compound	symmetry	case	theory	result
AgCd2AlSe4	Cm	+1.5% uniaxial strain along [100]	PET-OMat-S (machine-learned potential)	energy relative to the unstrained cell 0.828 meV/atom; uniaxial stress, positive in tension 0.650 GPa
Pt2Mo-type Ni<sub>2</sub>V	Immm	+1.5% shear, axes [010] and [100]	r²SCAN	mean distance to the nearest neighbour 2.483 Å; shortest distance from V to its first shell of neighbours 2.495 Å; longest distance from V to its first shell of neighbours 2.521 Å
ordered W<sub>0.5</sub>Mo<sub>0.5</sub>O<sub>3</sub>	R3m	(0001) in-plane biaxial strain of -1.5%	GGA-PBEsol	volume 13.8 Å³/atom
ordered Sn<sub>0.5</sub>Ge<sub>0.5</sub>O	Pc	(010) in-plane biaxial strain of +1%	r²SCAN+rVV10	longest distance from Ge to its first shell of neighbours 1.938 Å; strain normal to the (010) plane -0.657 %
TaCoIr intermetallic	Pmma	-	r²SCAN	formation energy -0.39 eV/atom
Bi<sub>2</sub>Mg<sub>4</sub>P<sub>2</sub>Pb	P4/mmm	-	r²SCAN	volume 27.6 Å³/atom
ordered Cr<sub>4</sub>In<sub>0.5</sub>Ga<sub>0.5</sub>	P4/m	+4.5% shear, axes [110] and [001]	PET-OMat-S (machine-learned potential)	energy relative to the unstrained cell 7.097 meV/atom; shear stress 4.030 GPa
PtZr3S6Se2	R-3m	-	vdW-DF2	lowest optical phonon at the zone centre (negative if imaginary) -82.42 cm⁻¹
ordered Mo<sub>0.5</sub>W<sub>0.5</sub>ZrS<sub>4</sub>	P3m1	-	HSE06+D3(BJ)	density of states within about 0.4 eV of the Fermi level 0.155 states/eV per atom
GaIn<sub>5</sub>P<sub>4</sub>Sb<sub>2</sub>	Pmm2	(010) in-plane biaxial strain of +0.8%	r²SCAN	energy relative to the unstrained cell 1.258 meV/atom; mean in-plane stress, positive in tension 0.952 GPa
ScAuIn5	P4/mmm	-3% uniaxial strain along [001]	GGA-PBEsol	density of states within about 0.2 eV of the Fermi level 0.451 states/eV per atom; energy relative to the unstrained cell 4.494 meV/atom; uniaxial stress, positive in tension -2.034 GPa
rubidium lanthanum oxide RbLaO<sub>2</sub>	R-3m	-	MS2	mean electron effective mass 0.68 m_e
Mn<sub>5</sub>CoZn<sub>4</sub> intermetallic	P4/mmm	-	r²SCAN	net magnetic moment 2.00 μB/atom
AlSiTaO6	P42nm	-	evGW@r²SCAN	calculated smallest direct gap 5.111 eV
Nb<sub>6</sub>WPd intermetallic	I4/mmm	-	r²SCAN	volume 17.3 Å³/atom
barium calcium technetium oxide Ba<sub>2</sub>CaTcO<sub>6</sub>	I4/m	-	r²SCAN	formation energy -2.71 eV/atom